First-principles data

* Ir2YB2 [Fddd, orthorhombic]: DFT-PBEsol density of states within about 0.2 eV of the Fermi energy 0.469 states/eV per atom
* AuMn4C2As(11-20) surface [P-6m2, hexagonal], 7.4-Å-thick slab: DFT (r2SCAN) density of states within about 0.2 eV of the Fermi energy 0.467 states/eV per atom, spin polarization near the Fermi level -3.10 %, max. atomic spin moment ms 3.489 Bohr magnetons
* V2CAs2 [R-3m], sheet, 1 layer: HSE06+D3(BJ) density of states within about 0.2 eV of the Fermi energy 0.362 states/eV per atom
* Fe2RuZr3(101) surface [P4/mmm, tetragonal], 12.0-Å-thick slab: hybrid DFT (HSE06) density of states within about 0.2 eV of the Fermi energy 0.503 states/eV per atom, spin polarization near the Fermi level -9.79 %, max. atomic spin moment ms 2.532 Bohr magnetons
* rhombohedral Ni3Se2 [R32], (10-10) surface, 6.9 Å film: DFT (r2SCAN) density of states within about 0.2 eV of the Fermi energy 0.743 states/eV per atom
* SnAuPd4(110) surface [C2/m, monoclinic], 3.6-Å-thick slab: r²SCAN+D3(BJ)+SOC density of states within about 0.2 eV of the Fermi energy 0.740 states/eV per atom
* SrFeRhAs2 [I-4m2]: DFT (LDA) density of states within about 0.2 eV of the Fermi energy 0.490 states/eV per atom
* ZrSc3(11-20) surface [P-6m2, hexagonal], 8.1-Å-thick slab: HISS density of states within about 0.2 eV of the Fermi energy 0.973 states/eV per atom
* NiTa2Si2(100) surface [C2/m, monoclinic], 8.3-Å-thick slab: r²SCAN+rVV10 density of states within about 0.2 eV of the Fermi energy 0.661 states/eV per atom
* AlCo2W(110) surface [P4/mmm, tetragonal], 9.6-Å-thick slab: DFT (LDA) density of states within about 0.2 eV of the Fermi energy 0.808 states/eV per atom
* LaMgSi2(110) surface [I41/amd, tetragonal], 7.6-Å-thick slab: r²SCAN+SOC (remark: doubtful) density of states within about 0.2 eV of the Fermi energy 0.336 states/eV per atom
* Ga3Nb5, film with its surfaces parallel to the (101) planes, with a thickness of about 11 Å: DFT (r2SCAN) density of states within about 0.2 eV of the Fermi energy 0.803 states/eV per atom